We ran RPBE on the (100) surface of rutile VO2 (P42/mnm) (4.5 Å film) and found that its density of states within about 0.2 eV of the Fermi level is 0.377 states/eV per atom, its spin polarisation near the Fermi level is 99.97 % and its largest spin moment on one atom is 1.037 μB.
When a thin (001)-oriented layer of TaC (about 9 Å thick) is calculated with SCAN, the density of states within about 0.2 eV of the Fermi level is 0.287 states/eV per atom.
When the (100) face of LaNiBN (P4/nmm, tetragonal) (3.8 Å film) is calculated with PBE, the density of states within about 0.2 eV of the Fermi level is 0.620 states/eV per atom.
We ran PBE on the (11-20) face of Zr₂CSe (R-3m, rhombohedral) (5.2 Å film) and found that its density of states within about 0.2 eV of the Fermi level is 0.435 states/eV per atom.
When a two-dimensional structure of 2H-NbS₂ (3 layers) is calculated with PBE+D2, the density of states within about 0.2 eV of the Fermi level is 0.851 states/eV per atom.
When the (110) face of HfTiN₂ (P4/mmm, tetragonal) (6.6 Å film) is calculated with PBE, the density of states within about 0.2 eV of the Fermi level is 0.418 states/eV per atom.
We ran rVV10 on the (100) face of ThOs₂Si₂ (I4/mmm, tetragonal) (8.4 Å film) and found that its density of states within about 0.2 eV of the Fermi level is 0.714 states/eV per atom.
We ran PBEsol on a thin (100)-oriented layer of InAl₆ (about 14 Å thick ({221} on the underlying cubic axes), with Ga for the outermost Al) and found that its density of states within about 0.2 eV of the Fermi level is 0.421 states/eV per atom.
When the (0001) face of 2H-Au (12.2 Å film) is calculated with r²SCAN, the density of states within about 0.2 eV of the Fermi level is 0.293 states/eV per atom.
When the (110) face of TiNbRu₂ (P4/mmm, tetragonal) (8.6 Å film) is calculated with LDA (remark: doubtful), the density of states within about 0.2 eV of the Fermi level is 0.762 states/eV per atom.
When the (100) face of TiAl (P4/nmm, tetragonal) (8.4 Å film) is calculated with PBEsol, the density of states within about 0.2 eV of the Fermi level is 0.992 states/eV per atom.
We ran PBE on the (101) face of Co₂NiSi₆ (I4/mmm, tetragonal) (14.8 Å film) and found that its density of states within about 0.2 eV of the Fermi level is 0.348 states/eV per atom.
When AgP₂VSe₆ (C2, monoclinic) is calculated with r2SCAN+D3(BJ) (remark: doubtful: the run may have ended in a false, metastable or unconverged electronic or spin state), the density of states within about 0.2 eV of the Fermi level is 0.437 states/eV per atom, the spin polarisation near the Fermi level is 98.37 % and the largest spin moment on one atom is 2.104 μB.
When the (11-20) face of PtTe₂ (P-3m1, trigonal) (6.1 Å film) is calculated with PBEsol, the density of states within about 0.2 eV of the Fermi level is 0.448 states/eV per atom.
We ran PBEsol on the (110) face of B2 CuZn (8.2 Å film) (remark: doubtful) and found that its density of states within about 0.2 eV of the Fermi level is 0.301 states/eV per atom.
We ran PBEsol on VZn₃ (Pm-3m, cubic) and found that its density of states within about 0.2 eV of the Fermi level is 0.472 states/eV per atom and its mean Fermi velocity is 3.742 10⁵ m/s.
When the (11-20) surface of Nb4CNS2 (P-3m1) (8.3 Å film) is calculated with PBE, the density of states within about 0.2 eV of the Fermi level is 0.568 states/eV per atom.
When the (001) face of CoPtAl₂ (P2₁, monoclinic) (4.7 Å film) is calculated with PBEsol, the density of states within about 0.2 eV of the Fermi level is 0.772 states/eV per atom, the spin polarisation near the Fermi level is -25.86 % and the largest spin moment on one atom is 0.827 μB.
We ran PBEsol on the (110) surface of HfTiGe2Si2 (F222) (10.9 Å film) and found that its density of states within about 0.2 eV of the Fermi level is 0.508 states/eV per atom.
We ran rVV10 on the (100) face of VCo₂NiSi₂ (Pmn2₁, orthorhombic) (5.4 Å film) and found that its density of states within about 0.2 eV of the Fermi level is 0.961 states/eV per atom.
We ran r²SCAN on the (100) face of Ni₂GeSi (P2₁, monoclinic) (18.2 Å film) and found that its density of states within about 0.2 eV of the Fermi level is 0.361 states/eV per atom.
We ran PBEsol on the (010) surface of Pt2Mo-type VNi2 (Immm) (8.8 Å film) and found that its density of states within about 0.2 eV of the Fermi level is 1.263 states/eV per atom.
We ran PBEsol on a thin (0001)-oriented layer of CoNi₂ (about 12 Å thick ({111} on the underlying cubic axes)) and found that its density of states within about 0.2 eV of the Fermi level is 1.295 states/eV per atom, its spin polarisation near the Fermi level is -75.08 % and its largest spin moment on one atom is 1.707 μB.
We ran PBEsol on the (100) face of FeB-type HfSi (Pnma, orthorhombic) (13.6 Å film) (remark: doubtful: the k-mesh, or the interpolation on it, may be too coarse) and found that its density of states within about 0.2 eV of the Fermi level is 0.472 states/eV per atom.